V_Al–H complex near the a-Al2O3/a-InGaZnO4 interface, 1.8 Å deep in a-Al2O3, measured from interface 1 / HISS (remark: one site in one model; the passivant doesn't stay bonded at the defect; its depth differs with its charge; the same calculation in HSE06 missed its lab check) / thermodynamic transition level ε(0/-2) relative to the valence band maximum of amorphous InGaZnO4: 1.82 eV